First-principles data

free-standing (101) slab of tetragonal (P42/nmc) HfO2 with 6 cation layers, indexed on a 3.6 × 3.6 × 5.2 Å cell, with 2 H2O taken up on each face, doped with 1 Ti for Hf per 45 Å² cell, dopants in the second cation layer at the face with the lower vacuum level before doping
functional: r²SCAN+rVV10
remark: not checked against measurements; the doped film is only metastable
⟨ECoN⟩ of Ti: 4.2
average length of the bonds formed by titanium: 1.889 Å
average Bader effective charge of Ti: 2.31 e
mean change in the vectors of bonds distant from the dopant sites: 0.09 Å